| crystal | functional | remark | effective work function of the metal on the dielectric [eV] |
|---|---|---|---|
| largely disordered NiZr/amorphous HfSiO4 interface, with 2 interfacial O atoms per nm² | r2SCAN | a learned potential made the glass; this method failed its lab check | 4.151 |
| Al3In/amorphous HfSiO4 interface | r2SCAN | a learned potential made the glass; this method failed a lab check: effective work function on HfO₂ | 3.922 |
| crystalline Ru3Ni on amorphous HfO2 with 2 O/nm² between them | r2SCAN | a learned potential made the glass; this method failed its lab check | 4.803 |
| crystalline Ag3Ni on amorphous ZrO2 with 4.5 O/nm² between them | r2SCAN | a learned potential made the glass; this method failed its lab check | 5.413 |
| largely disordered AlTl on amorphous HfO2 with 4.5 O/nm² between them | r2SCAN | a learned potential made the glass; this method failed its lab check | 3.731 |
| crystalline Ir3Os/amorphous HfO2 interface, with 2 interfacial O atoms per nm² | r2SCAN | a learned potential made the glass; this method failed its lab check | 5.240 |
| crystalline AlRe/amorphous Al2O3 interface | r2SCAN | a learned potential made the glass; this method failed its lab check | 4.371 |
| AgHf/amorphous HfO2 interface | r2SCAN | a learned potential made the glass; this method failed a lab check: effective work function on HfO₂ | 3.580 |